DFT results

a-Si3N4 with 4.3 NH2/nm² and 4.3 NH/nm², reaction N-H* + Ru(EtCp)2 → N-Ru(EtCp)* + EtCpH (Ru(EtCp)2 = bis(ethylcyclopentadienyl)ruthenium) at a full inhibitor layer of butylamine (bound by BuNH2 → C4H11N*; 1.7 per nm²), simulation cell cross-section 1.16 nm²
functional: r²SCAN+rVV10
remark: an unconfirmed saddle; one patch of a glass that a learned potential made; the slab has a lower form
Bader charge on the reacting N atom in the transition state: -1.55 e
Bader charge on the reacting H atom in the transition state: 0.29 e
Bader charge on the reacting Ru atom in the transition state: 0.80 e
Bader charge on the reacting C atom in the transition state: -0.13 e